LDA predicts that triclinic Sn2SiGeS4Se4 (No. 2) (remark: doubtful: it includes the strain energy of another functional's geometry) has a formation enthalpy of -0.39 eV/atom. HSEsol gives a neutral palladium vacancy (site 3 of 3) in monoclinic Pd3RhGe4 (No. 6) (32-atom simulation cell) a density of states within about 0.4 eV of the Fermi energy of 0.220 states/eV per atom. Stillinger-Weber (force field) gives rhombohedral Zn2Hg2CdSe5 (No. 160) an average volume per atom of 25.7 Å³/atom. HSE06 gives monoclinic Ba6O5F (No. 12) a density of states within about 0.4 eV of the Fermi energy of 0.172 states/eV per atom. PET-MAD-S 1.6 (machine-learned potential) predicts that a neutral W vacancy (14-fold site) in W8Cr (I4/mmm) (27-atom cell, W-rich) has a formation enthalpy of 3.08 eV. r²SCAN predicts that the (10-11) face of rhombohedral Ag3Au2 (No. 166) (9.9 Å thick) has a vacuum work function of 4.54 eV. PBEsol gives a neutral silicon vacancy in orthorhombic Au3Ba2Si (No. 25) (24-atom simulation cell) a density of states within about 0.4 eV of the Fermi energy of 0.543 states/eV per atom. r²SCAN predicts that a (11-20) film of SrGeF (about 8 Å thick (on the ordered crystal's own axes), with Si for the outermost Ge) has a CBM depth below vacuum of 2.86 eV. r²SCAN predicts that lead replacing silver (6-fold site) in triclinic Bi2Ag2Ba (No. 2) (on 1 of 12 sublattice sites) has a substitution energy E_sub of 0.42 eV. r²SCAN+D3(BJ)-ATM+SOC gives the (001) surface of KICl2 (C2/c) (8.7 Å film) a calculated band gap of 2.66 eV. LDA gives tetragonal PdMnP (No. 129) a density of states within about 0.4 eV of the Fermi energy of 0.558 states/eV per atom, a spin polarization ratio near the Fermi energy of -35.99 % and a highest spin magnetic moment among all atomic sites of 1.838 Bohr magnetons. r²SCAN predicts that trigonal Cu4NaSeS3 (No. 156) (remark: doubtful: the cell and its end members may not have kept one structure) has a mixing energy relative to NaCu4S4 and NaCu4Se4 in the P-3m1 structure of -3.997 meV per atom. MS-PBEl predicts that tungsten replacing molybdenum (site 1 of 2) in monoclinic Mo2NbTa4C7 (No. 8) (on 1 of 6 sublattice sites) has a density of states within about 0.4 eV of the Fermi energy of 0.369 states/eV per atom. SevenNet-l3i5+D3(BJ) (machine-learned potential) predicts that a neutral H interstitial in NaCaIrH6 (F-43m) (72-atom cell, from the pure elements) (remark: doubtful) has a formation enthalpy of 0.35 eV. LDA gives the (10-10) surface of CaMg3 (P63/mmc) (11.7 Å film) (remark: doubtful) a density of states within about 0.2 eV of the Fermi energy of 0.663 states/eV per atom. HSEsol gives orthorhombic PtTa (No. 51) a density of states within about 0.4 eV of the Fermi energy of 0.612 states/eV per atom. PBEsol gives LaFeCoAsN (Cmc21) a formation enthalpy of -0.82 eV/atom. optPBE-vdW gives tetragonal Zn4RuLa2 (No. 129) a density of states within about 0.4 eV of the Fermi energy of 0.442 states/eV per atom. r²SCAN gives the (11-20) surface of CdInSbSe (R3m) (11.2 Å film) a calculated minimum direct band gap of 1.196 eV. vdW-DF3-opt2 predicts that the (100) surface of Nb5Ni (Cmmm) (9.1 Å film) has a vacuum work function of 4.59 eV. vdW-DF2 predicts that bismuth replacing tin in tetragonal Sn2Mg6Sr (No. 123) (on 1 of 8 sublattice sites) (remark: doubtful: it includes the strain energy of another functional's geometry) has a substitution energy E_sub of -0.09 eV. PBEsol gives copper replacing nickel in hexagonal AlNiPdHf (No. 186) (on 1 of 8 sublattice sites) a substitution energy E_sub of 0.48 eV. PBEsol gives aluminum replacing gallium in tetragonal GaZn2Nb (No. 123) (on 1 of 8 sublattice sites) a density of states within about 0.4 eV of the Fermi energy of 0.233 states/eV per atom. r²SCAN predicts that the (100) face of orthorhombic SnCuAg2 (No. 59) (4.6 Å thick) (remark: doubtful) has a density of states within about 0.2 eV of the Fermi energy of 0.482 states/eV per atom.